AlN, N self-interstitial paired with the N self-interstitial, charge -1, spin 1/2, about C1 symmetry, nucleus: N with 4 Al at 1.82 to 1.95 Å, 2.39 Å from the atom with the most spin / PBEsol on HSE06 geometries / ¹⁴N Fermi contact hyperfine constant 6.84 MHz / ¹⁴N anisotropic hyperfine constant b (A∥ = a + 2b) 2.93 MHz / ¹⁴N quadrupole coupling constant e²qQ/h -1.07 MHz / Voronoi spin population of the atom 0.057 electrons